DFT results

Crystal, Symmetry, Case, Functional, Theoretical density [g/cm3], Nearest-neighbor distance averaged over all atoms [angstrom]
CaYCo, Cmcm, opposite spins on successive (001) layers, r²SCAN, 3.730, 2.910